Calculated properties

an unsupported 6-cation-layer (001) slab cleaved from ferroelectric o-HfO2 (Pca21) (polar axis c, 1×2 cell, with 2 × (OH⁻ added on the positive face and H⁺ added on the negative face), doped with 1 La for Hf and 1 interstitial H per 52 Å² cell, dopants in the outermost cation layer at the polarization's negative face) was studied in one-shot HSE06 on r²SCAN+rVV10 orbitals and geometries (remark: the same calculation in r2SCAN+rVV10 missed its lab check), where its E_seg(La) relative to mid-slab sites (negative if the segregated site is preferred) equals -2.273 eV per La.